Calculated properties

compound, case, functional, remark, "binding energy of occupied level 18 counted down from the HOMO, degenerate levels counted once [eV]", "binding energy of occupied level 19 counted down from the HOMO, degenerate levels counted once [eV]", "binding energy of occupied level 20 counted down from the HOMO, degenerate levels counted once [eV]", "binding energy of occupied level 21 counted down from the HOMO, degenerate levels counted once [eV]", "binding energy of occupied level 22 counted down from the HOMO, degenerate levels counted once [eV]", "binding energy of occupied level 23 counted down from the HOMO, degenerate levels counted once [eV]"
gaseous Ge(OH)(hfac), name: (hexafluoroacetylacetonato)(hydroxo)germanium, G0W0@ωB97X-D3(BJ)//ωB97X-D3(BJ), not checked against measurements, 20.7, 20.7, 21.5, 22.4, 24.1, 25.0